First-principles data

crystal  case  method  remark  ⁷¹Ga QCC (C_Q) [MHz]  EFG asymmetry parameter η
glassy InGaZnO4  Ga atom (bonded to 4 O; 3.72 Å from the defect) at an O vacancy holding two H (charge +2; as one H on metal and a hydroxyl; the missing O was bonded to 2 In and 1 Ga; nearest metals Ga at 1.8 Å, In at 2.1 Å, In at 3.0 Å, Ga at 3.7 Å and Ga at 3.7 Å)  r²SCAN  such values missed their lab check; a learned potential made the glass  -14.2  0.74